Simulation summary

[r²SCAN ΔSCF] amorphous InGaZnO4 with a low mass density of 4.75 g cm⁻³, Ga atom (with a share of the trapped electrons; neighbours O at 1.87, 1.89 and 1.94 Å; nearest metal Ga at 2.42 Å; 3.14 Å from the defect) at interstitial H (charge -1; as a hydroxyl; nearest metals Ga at 2.4 Å, Zn at 2.6 Å, In at 2.6 Å, Ga at 3.0 Å and Ga at 3.1 Å) (remark: not checked against measurements; a learned potential made the glass; metals trap two of the electrons, and in HSE06 such forms are almost never as stable as charge +1; includes a lasting rearrangement of the glass; without the cell's charged background, about 0.2 eV higher per unit of positive charge): Ga 2p BE shift vs. mean Ga BE of the defect-free film = -0.53 eV